Calculated properties

| formula | case | theory | remark | result |
|---|---|---|---|---|
| thermal ALD of MoSi2 on Mo/Si-terminated tetragonal MoSi2(110) from Mo(PF3)6, then SiH3N(CH3)2 | doses: 10 Pa for 2 s then 100 Pa for 10 s, with 5 s purges | a mean-field microkinetic model on r2SCAN+rVV10//rev-vdW-DF2 (worse than guessing on published processes) | this model missed its lab check; no growth of MoSi2, with solid SiC favoured; that may be false, as this functional puts deposition too far uphill | net growth per cycle (GPC) of Mo at 100 °C 0.00 atoms/nm²; net growth per cycle (GPC) of Si at 100 °C 0.00 atoms/nm² |
| thermal MoO2Br2/(CH3)2NNH2 ALD of Mo2N on β-Mo2N(001) with Mo/N termination | doses: 10 Pa for 2 s then 100 Pa for 10 s, with 5 s purges | a mean-field microkinetic model on rev-vdW-DF2 (worse than guessing on published processes) | this model missed its lab check; the model lacks some of a nitride's states, so a lack of growth may be false; saturation is unsure, as dense layers rebuild the surface; no growth of Mo2N, with solid C favoured; that may be false, as this functional puts deposition too far uphill | net growth per cycle (GPC) of Mo at 300 °C 0.00 atoms/nm²; net growth per cycle (GPC) of N at 300 °C 0.00 atoms/nm² |